DFT results

compound, case, theory, remark, result
gaseous V(OH)2, name: dihydroxovanadium, ωB97M-V//ωB97X-D3(BJ), -, multiplicity of the most stable spin state 4
gaseous Fe(acac)2⁺, cation of: bis(acetylacetonato)iron, ωB97M-V//ωB97X-D3(BJ), -, multiplicity of the most stable spin state 6
gaseous SiI3⁺, cation of: triiodosilyl radical, ωB97M-V//ωB97X-D3(BJ), -, multiplicity of the most stable spin state 1
gaseous Ti(NH3)⁺, cation of: amminetitanium, ωB97M-V//ωB97X-D3(BJ), -, multiplicity of the most stable spin state 4
gaseous OsCl4⁻, anion of: osmium tetrachloride, ωB97M-V//ωB97X-D3(BJ), -, multiplicity of the most stable spin state 4
gaseous AsI⁺, cation of: arsenic monoiodide, ωB97M-V//ωB97X-D3(BJ), -, multiplicity of the most stable spin state 2
gaseous acac⁺, "rearranged, cation of: the neutral radical of the acetylacetonato ligand", ωB97M-V//ωB97X-D3(BJ), -, multiplicity of the most stable spin state 1
gaseous IrOF3⁺, cation of: trifluorooxoiridium, ωB97M-V//ωB97X-D3(BJ), -, multiplicity of the most stable spin state 2
gaseous Mo(CO)2(NO)⁺, cation of: dicarbonyl(nitrosyl)molybdenum, ωB97M-V//ωB97X-D3(BJ), -, multiplicity of the most stable spin state 1
gaseous IrO2H⁺, cation of: hydridodioxoiridium, ωB97M-V//ωB97X-D3(BJ), -, multiplicity of the most stable spin state 2
gaseous RhCl(PF3)⁺, cation of: chloro(trifluorophosphine)rhodium, ωB97M-V//ωB97X-D3(BJ), -, multiplicity of the most stable spin state 2
gaseous W(CO)4(NH3)⁺, cation of: amminetetracarbonyltungsten, ωB97M-V//ωB97X-D3(BJ), -, multiplicity of the most stable spin state 2
gaseous AgCp⁺, cation of: (cyclopentadienyl)silver, ωB97M-V//ωB97X-D3(BJ), -, multiplicity of the most stable spin state 2
gaseous OsO⁻, anion of: osmium monoxide, ωB97M-V//ωB97X-D3(BJ), -, multiplicity of the most stable spin state 4
gaseous Mo(iPrCp)2H2, -, ωB97M-V//PBE0-D3(BJ), -, multiplicity (2S + 1) of the ground state 1
gaseous TaCl(NH2), name: amidochlorotantalum, ωB97M-V//ωB97X-D3(BJ), a ground state's spin is unsure; spin-contaminated, multiplicity of the most stable spin state 2